{"compound": "clean (111) surface of platinum", "system": "surface Pt atom (bonded to 3 Pt, and to 2 C and Al of the adsorbate; 1.8 Å above the adsorbate-free surface's top heavy atom) beside the adsorbed product of the step AlMe2* → AlMe* + Me* (earlier: AlMe3 monomer dissociates at its bond to Me), at a coverage of 0.94/nm²", "method": "r²SCAN+rVV10", "remark": "one Me had left the Al atom beforehand, which the equation doesn't show; the program warned about the relaxation's electronic state; the product may have lower forms", "shortest Pt–Pt bond length [angstrom]": 2.57, "length of the longest platinum–platinum bond [angstrom]": 2.97, "shortest Pt–C bond length to the adsorbate [angstrom]": 2.04, "length of the longest platinum–carbon bond to the adsorbed species [angstrom]": 2.05, "d(Pt–Al_ads) [angstrom]": 2.39}